DFT results

Sr7Cd4As4Te5(0001) surface (space group R-3m); r2SCAN+rVV10; surface energy per unit area 0.66 J m⁻²
boron sillenite (Bi12BO20); DFT (r2SCAN); atomic volume 15.3 Å³ per atom
Sr3NTe (space group Pm-3m); DFT-PBEsol; atomic volume 27.2 Å³ per atom
TlSnF3 (space group R3c); hybrid DFT (HSE06); computed energy gap 4.10 eV
Ca7Mg2Sb2Te6(01-12) surface (space group R-3m); r2SCAN+rVV10 (remark: may be polar); surface energy per unit area 0.49 J m⁻²
Sc2Hf3ZrC4N2 (space group Pmma); DFT (r2SCAN); formation energy from the elements -1.41 eV atom⁻¹
beta-HgS (space group F-43m); r2SCAN+rVV10; particle elongation (Gibbs–Wulff construction) 1; Wulff shape flatness 1; fraction of the Wulff shape covered by the predominant {hkl} family 43 %; average surface energy of the equilibrium crystal shape 0.34 J m⁻²; 5 nm particle formation energy -0.132 eV atom⁻¹; sphericity of the Wulff shape 0.96
Zr15Ni16Sn16Sb (space group I-43m); DFT (r2SCAN); shear modulus G 78 GPa; elastic modulus 194 GPa
SrRu2O6 (space group P-31m); DFT (r2SCAN); particle elongation (Gibbs–Wulff construction) 1; Wulff shape flatness 1.23; average surface energy of the equilibrium crystal shape 0.90 J m⁻²; 5 nm particle formation energy -1.566 eV atom⁻¹
hexagonal yttrium oxide sulfide; DFT (r2SCAN); CBM effective mass 0.70 m_0
Ti2Ta14WSi4B18 (space group Cmmm); DFT (r2SCAN); compression modulus 280 GPa
LiGaO2 (lithium gallium oxide) (space group Pnma), (101)-oriented surface; r2SCAN+rVV10; surface energy per unit area 1.37 J m⁻²
CaAlCrO4 (space group Pnma); DFT (r2SCAN); shear modulus G 124 GPa; elastic modulus 309 GPa
Na16Hg3Te8 (space group R-3m); r2SCAN+rVV10; mass per unit volume 3.94 g cm⁻³; energy relative to the most stable decomposition products 28 meV atom⁻¹; atomisation energy per atom 2.45 eV atom⁻¹; total density of states (TDOS) at EF 0.02 per eV per atom
Zn2PdRe2TeO14 (space group P-31c); r2SCAN+rVV10; atomic volume 13.1 Å³ per atom
Mn5CdSb3 (space group P4/nmm); a learned potential, on slabs that it relaxed and DFT didn't; area-weighted surface energy of the Wulff shape (MLIP-relaxed slabs, no DFT relaxation) 0.78 J m⁻²; percentage area of the dominant form in the equilibrium habit, from slabs optimised with a machine-learned interatomic potential and not DFT 54 %; equilibrium crystal shape (ECS) flatness (slabs relaxed by ML potential, not DFT) 1.27; Wulff shape elongation (MLIP-relaxed slabs, no DFT relaxation) 1; equilibrium morphology sphericity (slabs optimised by ML potential, not by DFT) 0.91
Sr2BiTaO6 (space group P2_1/c); hybrid DFT (HSE06); computed energy gap 3.51 eV
YFe3Si2 (space group P6/mmm); DFT (r2SCAN); shear modulus G 88 GPa; elastic modulus 218 GPa
ordered BeSe0.5S0.5 (space group P3m1); hybrid DFT (HSE06); atomic volume 15.7 Å³ per atom
TlGa3(BO3)4 (space group P21/c); r2SCAN+rVV10; shear modulus G 90 GPa; elastic modulus 233 GPa
KSrSiTe3 (space group Cmcm); DFT (r2SCAN); compression modulus 18 GPa
Hf11N12 (space group P-3m1); DFT-PBEsol; magnetic moment per atom 0.00 Bohr magnetons per atom
K2ZnSi4(110) surface (space group P-4m2); DFT (r2SCAN); surface energy per unit area 0.22 J m⁻²
MgSc2HfTe6 (space group P-31c); r2SCAN+rVV10; energy to create one tellurium vacancy on a crystal facet 3.18 eV